DFT results

| Crystal | System | Method | Remark | Result |
|---|---|---|---|---|
| clean Si0.25Ge0.75(001)-2×1 | band of the antisymmetric As-H stretch of AsH2 bonded to Si (one mode per cell) at the reacting site after the step AsH3(g) → AsH2* + H* (at the two atoms of one dimer (bare Si and bare Si)), 2.5 nm² cell | rev-vdW-DF2 | the product may have lower forms | mean length of the stretching bonds 1.540 Å |
| Si(100)-(2×1), with one F on each dimer atom | N atom (in C8H24N4Ta; bonded to 2 C and Ta; N-C 1.44 to 1.45 Å, N-Ta 2.04 Å; one of 2 alike) of reacted Ta(NMe2)5 (split into C8H24FN4Ta (with F from the slab, with no bond to the surface) and C2H6N (on Si)), coverage 0.85 per nm² | PBEsol ΔSCF on r2SCAN+rVV10 geometries | not checked against measurements; other products may be lower | core-level N 1s binding-energy shift (relative to N bonded to 2 C and Ta in gaseous Ta(NMe2)5, a mean over 5 such atoms) 0.23 eV |
| (101) surface of α-cristobalite SiO2 with 4.9 Q³ silanols/nm² | band of the antisymmetric deformation of CH3 bonded to N (8 modes per cell) at the reacting site after the step O-SiMe3* + SiH(NMe2)3 → O-SiH(NMe2)2* + SiMe3(NMe2) (earlier: SiMe3(NMe2) binds at O-H and loses NMe2 as HNMe2), 1.6 nm² cell | r2SCAN+rVV10 | such values missed their lab check in r2SCAN+rVV10; the product may have lower forms | harmonic wavenumber of the band's lowest mode 1462 cm-1; harmonic wavenumber of the band's highest mode 1522 cm-1 |
| ZnSe (zinc selenide) | hydrogen at the selenium position (H_{Se}), charge +1, H relaxed off the site, no free-carrier scattering, 1e20 defects/cm³ | PBEsol (partly with r2SCAN force constants) + T-matrix and Boltzmann transport | the same calculation in r2SCAN missed its lab check on dopants that give free carriers; the defect's scattering is probably a little low | mean phonon-defect scattering rate (0.5 THz) 0.40 ns⁻¹; mean phonon-defect scattering rate (1 THz) 12 ns⁻¹; mean phonon-defect scattering rate (1.5 THz) 77 ns⁻¹; mean phonon-defect scattering rate (2 THz) 67 ns⁻¹; mean phonon-defect scattering rate (3 THz) 88 ns⁻¹ |